First-principles data

| Formula | Space group | Case | Method | Remark | Result |
|---|---|---|---|---|---|
| Mo on W's site in free-standing monolayer WS2 (2H) under 4% biaxial tension | - | - | HSE06 | - | most stable charge with Fermi level in mid gap 0.00 e; only stable charge 0.00 e |
| reaction Rh(C2H4)2(acac)* → Rh(C2H4)(acac)* + C2H4* on Rh(111) precovered with 5.1 C2H5 per nm² | - | 1.57 nm² cell, acac: acetylacetonate | harmonic transition-state theory on optB88-vdW//rev-vdW-DF2 | the same calculation in rev-vdW-DF2 missed its lab check on clean surfaces' barriers; the barrier may be too high, as the path starts above the reactants' lowest state; no saddle, and the path may rise further; may be too fast, as any rise to the separated fragments isn't counted | log10 of the forward rate constant in s⁻¹ (200 °C) -3.1; log10 of the forward rate constant in s⁻¹ (300 °C) -0.4; log10 of the forward rate constant in s⁻¹ (400 °C) 1.5; log10 of the reaction probability per collision from the gas (300 °C, if the layer doesn't block it) -10.2 |
| reaction Zr(CH3O)* → Zr* + CH3O* on Al-terminated D023-ZrAl3(110) | - | - | harmonic transition-state theory on optB88-vdW//rev-vdW-DF2 | the same calculation in rev-vdW-DF2 missed its lab check on barriers | log10 of the forward rate constant in s⁻¹ (200 °C) -2.7; log10 of the forward rate constant in s⁻¹ (300 °C) -0.2; log10 of the forward rate constant in s⁻¹ (400 °C) 1.6; log10 of the backward rate constant in s⁻¹ (300 °C, per site at unit coverages) 5.1 |
| 4H-SiC | P63mc | Y on Si's site, 4H polytype, quasi-cubic (k) Si site, charge -1 | HSE06 (partly with r2SCAN force constants) + T-matrix | not checked against measurements; the defect's scattering is probably a little low; a charged defect's resonance can depend on the cell's size; from a small supercell, whose images affect the defect strongly | lowest resonant phonon-scattering frequency (sharp or broad, from the scattering phase shifts) 3.8 THz |
| α-As2Se3 | - | scandium atom occupying an arsenic lattice site (ScAs), occupying 4e with 3 Se neighbours at an average 2.42 Å | r2SCAN+rVV10 with HSE06 band edges | such peaks were too low in GaN | emission peak if radiative (hole capture at charge -1) 1.18 eV |
| Zr | P6_3/mmc | vacancy-mediated migration of beryllium, substitutional on the Zr site, paired with V_Zr | r2SCAN | - | magnetic moment of Be (in the lowest state) 0.01 μB; relaxation volume (in the lowest state) -24.1 Å³; shortest Be-Zr distance (in the lowest state) 2.96 Å |
| monoclinic HfO2 | P21/c | In on Hf's site next to N on O's site, charge +1, spin 1/2, on the O site with 3 Hf at a mean 2.08 Å, about C1 symmetry, nucleus: N with 1 O at 1.39 Å and 2 Hf at 2.14 to 2.25 Å, part of the defect and with the most spin | r2SCAN on HSE06 geometries | in a test radical the isotropic part was over 25% off the all-electron value | isotropic ¹⁴N hyperfine coupling a 58.2 MHz; axial ¹⁴N hyperfine coupling b (A∥ = a + 2b) 40.6 MHz |
| diamond cubic Si | Fd-3m | Te on Si's site next to Te on Si's site, charge 0, atom: Te with 3 Si at 2.57 to 2.58 Å, part of the defect | r2SCAN ΔSCF | such values missed their lab check, which had only other elements; one k-point can split like atoms by about 0.3 eV; less sure, as charge may have moved towards the hole | core-level Te 3d binding-energy shift (relative to Te on Si's site at charge +2) -1.49 eV; final-state (screening) part of the Te 3d shift (relative to Te on Si's site at charge +2) -0.07 eV |
| reaction Ni(iPr-amd)2* → Ni(CH3CH(CH2)NC(CH3)NCH(CH3)CH3)(iPr-amd)* + H* on Al/Ni-terminated NiAl(110) precovered with 21.9 Ni per nm² | - | 1.64 nm² cell, iPr-amd: N,N'-diisopropylacetamidinate | harmonic transition-state theory on rev-vdW-DF2 | this method missed its lab check on clean surfaces' barriers; the barrier may be far too high, as the path may not begin at the reactant's lowest pose; the surface itself rearranges; the program warned about an electronic state; may be too fast, as any rise to the separated fragments isn't counted | log10 of the forward rate constant in s⁻¹ (200 °C) 1.3; log10 of the forward rate constant in s⁻¹ (300 °C) 3.3; log10 of the forward rate constant in s⁻¹ (400 °C) 4.7 |
| amorphous In-Ga-Zn oxide (In:Ga:Zn = 3:1:2) | - | O atom (bonded to 2 In and 2 Zn; 3.68 Å from the defect) at interstitial H (charge -1; as a hydroxyl; nearest metals Ga at 2.3 Å, Zn at 2.5 Å, In at 2.6 Å, In at 2.8 Å and Zn at 2.8 Å) | HSE06 on r2SCAN geometries | such values missed their lab check; a learned potential made the glass; it may ionize in a larger cell; metals trap two of the electrons, and in HSE06 such forms are almost never as stable as charge +1 | quadrupole coupling C_Q of ¹⁷O 2.38 MHz |
| diamond-cubic Ge | - | fluorine at an interstitial site paired with oxygen at an interstitial site (F(i)–O(i)), at the measured lattice, charge +1, Cs symmetry, local vibrational mode: the highest of 4, an asymmetric Ge-O-Ge stretch | PBEsol | - | harmonic wavenumber (64-site cell, one k-point) 703 cm-1 |
| amorphous ternary oxide containing indium and gallium in a mole ratio of 2 to 1 | - | In atom (bonded to 6 O; 3.22 Å from the defect) at an O vacancy holding two H (charge +2; as one H on metal and a hydroxyl; the missing O was bonded to 2 In and 2 Ga; nearest metals Ga at 1.9 Å, In at 2.2 Å, In at 2.3 Å, Ga at 3.3 Å and Ga at 3.5 Å) | LAK on r2SCAN geometries | such values missed their lab check, which had only other elements; a learned potential made the glass | quadrupole coupling C_Q of ¹¹⁵In 316 MHz |
| EtSH adsorbed on bare amorphous Al2O3 | - | coverage 0.90 per nm², intact | r2SCAN+rVV10 | one small patch, and a learned potential made the glass; at best metastable, as a reacted form is lower in r2SCAN+rVV10 | shortest bond from adsorbate S to surface Al 2.42 Å; largest change in S-C bond length on adsorption 0.016 Å |
| BN | F-43m | vanadium atom occupying a boron lattice site, charge -1, spin 3/2, about C3v symmetry, nucleus: N with 3 B at 1.50 to 1.51 Å and 1 V at 1.86 Å, 1.86 Å from the atom with the most spin, mean of 3 alike | HSE06 | - | net p spin on the atom (in its PAW sphere) -0.012 electrons |
| GaSb | F-43m | beryllium interstitial at the Sb-core 90-degree Shockley partial, Burgers vector 1/6⟨112⟩, line along ⟨110⟩, glide plane (111), core structure: glide set, with the double-period reconstruction, one defect per 17.3 Å of line | dielectric-dependent r2SCAN hybrid on r2SCAN geometries | the same calculation in r2SCAN missed its lab check in Si; the core shifts or is rebuilt, so it depends on the defects' spacing; includes the potential of a charged line, which depends on the cell; an electronic state is unsure | binding energy to the dislocation (positive if they attract, Fermi level at mid-gap, charge -2 at the core and 0 in the bulk) 1.41 eV |
| gas-phase reaction Ta(CH3O)5 + HCl → Ta(CH3O)4Cl + CH3OH | - | - | ωB97X-D3(BJ) | - | reaction entropy at 298 K and 1 bar 10.1 J/(mol K); zero-point contribution to the reaction enthalpy 12.0 kJ/mol |
| hexagonal La2O3 | - | aluminum atom occupying a lanthanum lattice site paired with a nitrogen atom occupying an oxygen lattice site (AlLa–NO), charge 0, spin 1/2, on the O site with 6 La at a mean 2.73 Å, about Cs symmetry, nucleus: Al with 4 O at 1.79 to 1.81 Å, part of the defect, 3.57 Å from the atom with the most spin | DD-PBE0 on HSE06 geometries | this charge is never the stable one | quadrupole coupling eQVzz/h of ²⁷Al 8.59 MHz; net spin on the atom (in its Voronoi cell) -0.001 electrons |
| W substitution for Si at the Σ11 (113)[1-10] symmetric tilt GB in fluorite NiSi2 | - | solute coverage of one atom per 0.72 nm² | RPBE | not checked against measurements | segregation energy from its most stable form, off the lattice sites beside an empty Si site, in bulk NiSi2 (negative if bound) (most stable site) -0.69 eV |
| dried amorphous SiO2, with strained, exposed Si and 1.4 free OH per nm² | - | C atom (bonded to 2 H, N and C; one of 4 alike) of intact adsorbed SiH2(NEt2)2, coverage 0.69 per nm² | HSE06 ΔSCF on r2SCAN+rVV10 geometries | not checked against measurements; one small patch, and a learned potential made the glass; the surface is metastable, as it has a lower form; at best metastable, as a reacted form is lower | core-level C 1s binding-energy shift (relative to C bonded to 2 H, N and C in gaseous SiH2(NEt2)2) 0.93 eV |
| solid Lu(C12H22NO2)3 (C12H22NO2 has SMILES CCC(C=C([O-])C(C)(C)C)=NCCOC) | - | P21/c molecular solid, 4 f.u. in each primitive cell, hypothetical packing borrowed from the analogous erbium compound | r2SCAN+rVV10//rev-vdW-DF2 | the same calculation in rev-vdW-DF2 missed its lab check on differences between like compounds | static sublimation energy (no vibrations) 200.4 kJ/mol; sublimation enthalpy at 298 K (estimated as the static energy minus 2RT) 195.5 kJ/mol |
| Al(CH3)2Cl adsorbate on RuAl(100) (Al termination) precovered with acetylacetonate at 2.5 nm⁻² | - | 1.61 nm² cell, acac: acetylacetonate | RPBE//rev-vdW-DF2 | the same calculation in rev-vdW-DF2 missed its lab check on clean surfaces; the clean surface's cell may differ in width; it binds differently on the clean surface | change in adsorption energy from the clean surface (positive if weaker) 0.74 eV |
| Ta2AlC | P6_3/mmc | vacancy-mediated migration of bismuth, substitutional on the Al site, paired with V_Al | r2SCAN | not checked against measurements; may not be converged with the cell's size | solute-vacancy binding energy (positive if they attract) 0.62 eV |
| Sn-substituted GaP (F-43m, 3.12% Sn occupancy on the Ga site, 7.7×10²⁰ cm⁻³) | - | periodic neutral impurities, r2SCAN lattice of the undoped host, spin-orbit coupling neglected | HSE06 on r2SCAN geometries | not checked against measurements | Fermi level above the conduction band edge (undoped host with as many electrons in rigid bands) 0.228 eV; density of states at the Fermi level (undoped host with as many electrons in rigid bands) 5.3e+21 per eV per cm³ |
| wurtzite GaN | P6_3mc | iron atom occupying a gallium lattice site paired with fluorine at an interstitial site (Fe(Ga)–F(i)), N↑ − N↓ equivalent to 3 μB at q = +1 and 4 μB at q = 0, higher-lying local minimum at q = 0 | HISS | the same atoms are lower as another defect; may be a broken-symmetry spin state; the pair isn't bound at some charges; from an extrapolated curve; such barriers missed their lab check, and real ones can be far lower | classical capture barrier from the configuration-coordinate curves (electron capture at charge +1) 1.91 eV |
| ferroelectric LiTaO3 | - | iron at an interstitial site (Fe(i)) | r2SCAN with HSE06 band edges | a lower state may be missing; the guest may have taken a host atom's site; such peaks were too low in GaN | emission peak if radiative (hole capture at charge +2) 2.36 eV |
| cubic Sc2O3 | Ia-3 | barium atom occupying a scandium lattice site (BaSc), site 8a, first shell 6 × O at 2.12 Å on average, in the dopant's best-case growth limit, with Ba at -4.81 eV and Sc at -8.01 eV versus their elemental reference phases | r2SCAN with HSE06 band edges | not converged with the cell's size; not checked against measurements | formation energy with Fermi level at valence band top (charge +1) 2.91 eV; formation energy with Fermi level at valence band top (charge -1) 4.88 eV; formation energy with Fermi level in mid gap 2.04 eV |
| ZrHCl3 + SiH4 → ZrH2Cl2 + SiH3Cl (gas-phase ligand exchange) | - | - | transition-state theory with Eckart tunneling on PW6B95-D3(BJ)//ωB97X-D3(BJ) | not checked against measurements | log10 of the rate constant in cm³ molecule⁻¹ s⁻¹ (100 °C, high-pressure limit) -26.6; log10 of the rate constant in cm³ molecule⁻¹ s⁻¹ (200 °C, high-pressure limit) -23.7; log10 of the rate constant in cm³ molecule⁻¹ s⁻¹ (300 °C, high-pressure limit) -21.9; log10 of the rate constant in cm³ molecule⁻¹ s⁻¹ (400 °C, high-pressure limit) -20.6 |
| TaBr5 + SiH2I2 → TaBr4I + SiH2BrI (gas-phase ligand exchange) | - | - | transition-state theory with Eckart tunneling on ωB97M-V//ωB97X-D3(BJ) | not checked against measurements | log10 of the rate constant in cm³ molecule⁻¹ s⁻¹ (100 °C, high-pressure limit) -25.2; log10 of the rate constant in cm³ molecule⁻¹ s⁻¹ (200 °C, high-pressure limit) -23.3; log10 of the rate constant in cm³ molecule⁻¹ s⁻¹ (300 °C, high-pressure limit) -22.0; log10 of the rate constant in cm³ molecule⁻¹ s⁻¹ (400 °C, high-pressure limit) -21.0 |
| β-Si3N4 | P6_3/m | iridium at an interstitial site (Ir(i)), charge -2, spin 1/2, about C3h symmetry, nucleus: Ir with 3 Si at 2.45 Å and 3 N at 2.57 Å, part of the defect and with the most spin | PBEsol on HSE06 geometries | transition-metal guests' couplings missed their lab check; this charge is never the stable one; much of the isotropic part may be the PAW potential's error; the PAW potential made test molecules' isotropic parts too large; the orbital term is left out, and may be large; the isotropic part lacks core polarization | isotropic ¹⁹³Ir hyperfine coupling a 1889 MHz |
| SiH3Br surface species on tetragonal MoSi2(110) with Mo and Si in the outermost layer | - | - | rev-vdW-DF2 | this method missed its lab check on binding energies | harmonic free energy of adsorption at 10 Pa (200 °C) -0.57 eV; harmonic free energy of adsorption at 10 Pa (300 °C) -0.32 eV; harmonic free energy of adsorption at 10 Pa (400 °C) -0.07 eV |
| 3-atom Mg cluster on bare C54 TiSi2, (001) face | - | most favorable adsorption geometry found, cluster unreacted with the surface | RPBE | the same calculation in r2SCAN+rVV10 missed its lab check; rests on an intact structure that is metastable against reacting with the surface; the thin slab distorts; the surface is metastable, as it has a lower form | binding energy per atom against isolated adatoms (positive if bound) 0.40 eV; energy to detach one atom as an isolated adatom 0.77 eV; energy per atom relative to the bulk metal 0.23 eV; binding energy per atom against free atoms (positive if bound) 1.10 eV |
| Mg on Ga's site with added H near the interface of Al2O3 on GaN(0001) | - | Al2O3/GaN interface 1, gallium-polar (0001) orientation of the GaN, 6.2 Å into the GaN | r2SCAN | one site in one model; shallow levels aren't counted | stable charge across the gap of GaN 0.00 e |